Within r²SCAN, B at the coincidence interface of Ir(111) with TiN(001) (one solute atom per 1.02 nm², matched at 16:11 surface cells, rotated by 4.3°, TiN strained by 3.6% and 0.3%) (remark: not checked against measurements; an idealized interface, with no sites tried inside the TiN) is found to have a ΔE_seg for the lowest-energy segregation site, bulk Ir interstitial reference (negative = attractive) of -2.46 eV.